First-principles data

compound	symmetry	functional	enthalpy of formation [eV/atom]
orthorhombic CaLaCu₄	Immm, no. 71	DFT (r2SCAN)	-0.14